According to r2SCAN+rVV10, tetrakis(dimethylamido)hafnium adsorbed on a full inhibitor layer of N,N-dimethylaniline (bound by PhNMe2 → C8H10N* + ½ H2; 2.0 per nm²), less one molecule per cell, on bare (110) face of tungsten (A = 1.48 nm² per cell) has a shortest adsorbate–surface N–W distance (N of the adsorbate, W of the surface) of 2.34 Å, a shortest adsorbate–surface Hf–W distance (Hf of the adsorbate, W of the surface) of 2.98 Å, a Δz of the precursor's Hf from the undisturbed layer's top heavy atom, positive above it of -0.5 Å and a sum of the Bader net atomic charges over the adsorbed molecule of -0.32 e.